Simulation summary

amorphous InGaZnO4 of low density (5.53 g/cm³), O atom (neighbours Ga at 1.80 Å (which has 4 O), Zn at 1.98 Å (4 O), In at 2.06 Å (3 O); 1.76 Å from the defect) at an O vacancy (charge +1; the missing O was bonded to 3 In and 1 Ga; nearest metals Ga at 2.2 Å, In at 2.3 Å, In at 2.4 Å, In at 2.8 Å and In at 3.0 Å) | DFT-r2SCAN (remark: a learned potential made the glass; this form is never the stable one in HSE06) | spin-up minus spin-down s-electron count in the atomic PAW sphere 0.004 electrons | p-projected spin density integrated over the atomic PAW sphere 0.063 electrons